formula	space group	theory	result
AgScGeS4	I-4	DD-r2SCANH	calculated energy gap 3.20 eV
Ti3AlC	Pm-3m	r2SCAN	density of states within about 0.2 eV of the Fermi energy 0.560 states/eV per atom